Calculated properties

| compound | symmetry | case | theory | remark | result |
|---|---|---|---|---|---|
| initially bare Al(111), after adsorbing 3.6 I per nm² | - | reaction HI(g) → I(surface) + 1/2 H2(g), 0.83 nm² cell | r2SCAN+rVV10 | this method missed its lab check | average reaction energy from zero to this coverage -1.43 eV |
| Ca adatom on a free-standing h-BN monolayer with a 21.8° 5-7 grain boundary with N-N bonds | - | - | rev-vdW-DF2 on r2SCAN+rVV10 geometries | not checked against measurements | Ea for penetration of the sheet from above, from the landing site 3.14 eV; through-sheet diffusion barrier from below, starting at the landing site 4.07 eV |
| dissociation of an isolated ReO₂F molecule into ReO₂ and F⁻ upon capture of a free electron | - | - | r2SCAN-D4//ωB97X-D3(BJ) | not checked against measurements | thermodynamic energy threshold E_thr at 0 K 2.78 eV |
| monoclinic HfO2 | P21/c | Si on Hf's site next to a vacancy of O, charge -2, on the O site with 3 Hf at 2.04 to 2.14 Å, atom: Si with 2 O at 1.76 to 1.79 Å and 1 Hf at 2.81 Å, part of the defect | r2SCAN ΔSCF | such values missed their lab check; the frozen core may make Si's shifts 10 to 20% too large | Si 2p core-level binding energy shift relative to substitutional Si on the Hf site in charge state 0 -4.30 eV; Si 2p BE shift due to initial-state effects, relative to the Si-on-Hf defect at q = 0 -3.30 eV; final-state screening term in ΔEB(Si 2p) relative to Si_Hf(q = 0) -1.00 eV |
| gas-phase reaction Ta(NMe2)5 → TaH(NMe2)4 + MeN=CH2 | - | - | transition-state theory on ωB97M(2)//PBE0-D3(BJ) | not checked against measurements; the saddle lies below the separated products | log10(k∞/s⁻¹) at 200 °C -3.7; log10(k∞/s⁻¹) at 300 °C -0.7; log10(k∞/s⁻¹) at 400 °C 1.3 |
| SiFClI⁻ + I dissociation channel of electron attachment to an isolated SiFClI₂ molecule | - | - | CCSD(T)//ωB97X-D3(BJ) | not checked against measurements | thermodynamic energy threshold E_thr at 0 K 0.07 eV |
| a-Al₂O₃ (7.2 OH/nm²) | - | intact adsorbed EtOH, surface coverage 0.90 nm⁻² | r2SCAN on r2SCAN+rVV10 geometries | one small patch, and a learned potential made the glass; the surface is metastable, as it has a lower form | change in the vacuum energy level from the adsorbate-free to the adsorbate-covered surface -0.73 eV |
| the gas-phase ligand exchange PtCl2(CO)2 + BH3 → PtHCl(CO)2 + BH2Cl | - | - | PW6B95-D3(BJ)//ωB97X-D3(BJ) | not checked against measurements | enthalpy barrier at 298 K with respect to the free reactants on the singlet potential energy surface -21.2 kJ/mol |